DFT results

BaMn₃O₆ [C2/m] was studied in PBE+U, where its largest on-site spin moment equals 3.890 Bohr magnetons.

alpha-O [C2/m] (at 1.5 GPa) was studied in mBJ, where its largest on-site spin moment equals 0.887 Bohr magnetons.

Within PBEsol, CrF₆Ni [R3̄] ((0001) biaxial strain, ε = -3%) is found to have a largest on-site spin moment of 1.774 Bohr magnetons, an E(ε) − E(0) of 3.813 meV atom⁻¹ and an average in-plane stress (σxx + σyy)/2 (tensile > 0) of -1.938 GPa.

Within PBEsol, V₅Zr₄ [I4/mmm] (antiferromagnetic order between adjacent (001) planes) (remark: doubtful) is found to have a largest on-site spin moment of 0.588 Bohr magnetons.

Within HISS, MnS₃Se₃Sn₂ [Cm] ((001) in-plane biaxial strain of +1.5%, no out-of-plane cell relaxation) is found to have a largest on-site spin moment of 3.932 Bohr magnetons.

Within HSE06+D3, OsCl4 [Cmmm] (+2% biaxial strain in the (001) plane, other dimensions held) is found to have a largest on-site spin moment of 1.477 Bohr magnetons, an E(ε) − E(0) of 0.540 meV atom⁻¹ and an average in-plane stress (σxx + σyy)/2 (tensile > 0) of 0.327 GPa.

Within PBEsol, wolframite-type MnMoO₄ [P2/c] ((001) biaxial strain, ε = -2.25%) is found to have a largest on-site spin moment of 4.036 Bohr magnetons, an E(ε) − E(0) of 7.462 meV atom⁻¹ and an average in-plane stress (σxx + σyy)/2 (tensile > 0) of -4.661 GPa.

Within HSE06, Ag₂F₈IrSr [P2/m] (lattice fixed to that of BaAg₂IrF₈) is found to have a largest on-site spin moment of 0.805 Bohr magnetons.

In the lab, MnTe (P63/mmc) shows an ordered moment of 5 μB (NiAs type, for Mn). Within HSE06, MnTe [P6₃/mmc] is found to have a largest on-site spin moment of 4.315 Bohr magnetons.

Within AM05, AgCr₂Se₄ [Fd3̄m] (tetrahedral spin order) is found to have a largest on-site spin moment of 2.755 Bohr magnetons and a total energy with respect to the solution started from parallel spins of 118.8 meV per Cr atom.

Within PBEsol+SOC, C₁₄H₂₀CuF₁₂N₂O₂ [P2/c] (P = 1.5 GPa) is found to have a largest on-site spin moment of 0.526 Bohr magnetons and a maximum absolute local orbital moment of 0.020 Bohr magnetons.

Within r2SCAN, Co₂O₄PdSi [Fmm2] ((001) biaxial strain, ε = -1.5%) is found to have a largest on-site spin moment of 2.533 Bohr magnetons, an E(ε) − E(0) of 2.703 meV atom⁻¹ and an average in-plane stress (σxx + σyy)/2 (tensile > 0) of -2.371 GPa.